{"formula": "TiO2:Y,Mo (rutile, 2 Y_Ti + 1 Mo_Ti in 8 f.u.)", "case": "lowest-energy configuration found, zero stress, space group Imm2, ideal rutile axes a ≤ b", "xc": "DFT (PBEsol)", "remark": "not checked against measurements; undoped rutile TiO2 comes out much too soft; includes local shifts around the defects", "average Ti polar off-centering along a [Å]": 0.045, "site-averaged Ti polar displacement δ_b [Å]": 0.045, "average Ti polar off-centering along c [Å]": 0.000}
{"formula": "gaseous AlCl2(NHtBu)", "case": "name: (tert-butylamido)dichloroaluminium", "xc": "ωB97M-V without VV10//ωB97X-D3(BJ)", "remark": "not checked against measurements", "mean static electronic polarisability [Å³]": 16.2}
{"formula": "intermediate in the aqueous cleavage of the Si-C bond of Si(OH)3-CH2CH2SiH3 (a cluster model of SiC or SiCO) by acid hydrolysis with H3O⁺", "case": "3 further explicit waters, etchant at 1 mol/L, dissociative path; at this point: with the bond broken and nothing in its place", "xc": "B3LYP-D4/C-PCM", "r(Si–C_leaving) [Å]": 4.252}
{"formula": "isolated H adatom on a free-standing β-As monolayer", "xc": "dielectric-dependent range-separated hybrid r2SCAN", "stable charge state at midgap Fermi level [e]": 0.00, "most positive thermodynamically stable charge [e]": 1, "minimum stable charge state [e]": -1}
{"formula": "CH4 adsorbed on silanol-terminated α-quartz SiO2(0001), 9.7 geminal Si–OH nm⁻²", "case": "intact molecule, surface coverage 0.70 nm^-2", "xc": "r2SCAN+rVV10", "d_min(H_ads···Si_surf), nonbonded [Å]": 3.06, "largest-magnitude change in C-H bond length on adsorption (signed) [Å]": 0.001}
{"formula": "hydroxylated monoclinic HfO2(-111) surface with 2.3 terminal and 2.3 bridging OH groups per nm²", "case": "reaction HfCl4 → HfCl3* + Cl*, 1.31 nm² supercell, gas pressure 10 Pa", "xc": "transition-state theory on optB88-vdW//r2SCAN+rVV10", "remark": "r2SCAN+rVV10 missed its lab check on sticking probabilities; a higher saddle may lie on the way; other bonds change too; the product can fall back, so it assumes a further step that takes 1 s", "log10 of the net rate per site in s⁻¹ at 150 °C, ignoring competing reactions": -1.5, "log10 of the net rate per site in s⁻¹ at 250 °C, ignoring competing reactions": -1.3, "log10 of the net rate per site in s⁻¹ at 350 °C, ignoring competing reactions": -1.2, "log10 of the net rate per site in s⁻¹ at 450 °C, ignoring competing reactions": -1.1}
{"formula": "gaseous Ge(OH)(dmap)", "case": "name: (1-dimethylamino-2-propoxo)(hydroxo)germanium", "xc": "ωB97X-D3(BJ)", "ZPE [eV]": 5.127}
{"formula": "a shorted capacitor of tetragonal (P4mm) KNbO3 (001) between Rh-ended RhAl(001) electrodes", "case": "17 cation planes thick, ending in KO, CsCl-type RhAl strained to fit the film, abrupt single-domain model, planes counted from the interface that the polarization points away from", "xc": "r2SCAN+rVV10", "remark": "not checked against measurements; the electrode is strained by up to 5.6%", "Bader charge averaged over the cations in cation plane 7 [e]": 0.83, "Bader charge averaged over the cations in cation plane 8 [e]": 2.86, "Bader charge averaged over the cations in cation plane 9 [e]": 0.83, "Bader charge averaged over the cations in cation plane 10 [e]": 2.87, "Bader charge averaged over the cations in cation plane 11 [e]": 0.83, "Bader charge averaged over the cations in cation plane 12 [e]": 2.86}